First-principles data

formula	case	functional	remark	a$_{iso}$(²⁷Al) [MHz]	²⁷Al anisotropic hyperfine constant b (A∥ = a + 2b) [MHz]
wurtzite AlN	Co$_{Al}$, charge 0, spin 2, about Cs symmetry, nucleus: Al with 4 N at 1.88 to 1.90 Å, 3.13 Å from the atom with the most spin, mean of 2 alike	DD-PBE0 on HSE06 geometries	the isotropic part lacks core polarization	1.14	0.62